Calculated properties

When the (102) surface plane of K3RhHfSb3F24 [Pmm2] is calculated with r2SCAN (remark: may be polar), the surface energy γ is 0.17 J/m².
When the (0001) surface of CsPa3O2N4 [P-3m1] is calculated with r2SCAN+rVV10, the surface energy γ is 0.55 J/m².
When the (103) surface plane of Mg3Rh2Cu2CdSb4 [P-4m2] is calculated with r2SCAN+rVV10, the surface energy γ is 1.24 J/m².
When the (10-11) surface of K7AgCrV8Te7O48 [P3] (no spin) is calculated with r2SCAN, the surface energy γ is 0.38 J/m².
We ran r2SCAN on the (110) surface of LiAgB2S4 [I-4] and found that its surface energy γ is 0.25 J/m².
When the (0001) surface plane of Ba2NiPt2 [P-3m1] is calculated with r2SCAN, the surface energy γ is 0.23 J/m².
We ran r2SCAN on the (223) surface of Y2PtSi6 [Cmce] and found that its surface energy γ is 1.40 J/m².
When the (310) surface plane of AgMg8Cd7Te16 [Pm] is calculated with r2SCAN, the surface energy γ is 0.29 J/m².
We ran r2SCAN on the (20-21) surface plane of Mg2CuZn3 [P63/mmc] and found that its surface energy γ is 1.19 J/m².
We ran r2SCAN on the (2-1-12) surface plane of Ca6Sc2O9 [P-31m] and found that its surface energy γ is 0.76 J/m².
When the (11-23) surface plane of CaAu3Al7 [R-3c] is calculated with r2SCAN, the surface energy γ is 1.13 J/m².
When the (211) surface plane of Ba2HfTiO6 [Fm-3m] is calculated with r2SCAN, the surface energy γ is 1.26 J/m².
When the (100) surface of PtIn [C2/m] is calculated with r2SCAN, the surface energy γ is 1.02 J/m².
When the (112) surface of Ba3O2(O2) [I4/mmm] is calculated with r2SCAN, the surface energy γ is 0.51 J/m².
We ran r2SCAN on the (20-21) surface plane of HfTaCN [P63mc] and found that its surface energy γ is 2.63 J/m².
We ran r2SCAN on the (10-11) surface of CoNi2 [R-3m] and found that its surface energy γ is 2.30 J/m².
When the (001) surface plane of Ti3Ta22Hg5 [P4] is calculated with r2SCAN, the surface energy γ is 0.86 J/m².
We ran r2SCAN on the (112) surface plane of Nb3B4 [Immm] and found that its surface energy γ is 2.78 J/m².
We ran r2SCAN on the (100) surface plane of Sc7TiV7O28(CO4) [Fmm2] and found that its surface energy γ is 0.50 J/m².
When the (10-11) surface plane of zinc sulphide (ZnS) [R3m] is calculated with r2SCAN (remark: may be polar), the surface energy γ is 0.96 J/m².
When the (100) surface plane of Zr5O4N4 [F-43m] is calculated with r2SCAN, the surface energy γ is 0.96 J/m².
We ran r2SCAN on the (010) surface plane of RhTa7Nb7TcO40 [Cm] and found that its surface energy γ is 1.13 J/m².
When the (010) surface plane of Pd9Au2Hg2InSb2 [Cmmm] is calculated with r2SCAN, the surface energy γ is 0.60 J/m².
When the (10-17) surface plane of Cu6Si [R-3m] is calculated with r2SCAN, the surface energy γ is 1.48 J/m².